[band alignment in DD-RSH-CAM (as a correction to r²SCAN+rVV10)] ullmannite-type IrSbS, (100) surface plane, against: water: margin for making hydrogen at pH 7 by DD-RSH-CAM = 0.33 eV, margin for making oxygen at pH 7 by DD-RSH-CAM = 0.45 eV, limiting margin for splitting neutral water by DD-RSH-CAM = 0.33 eV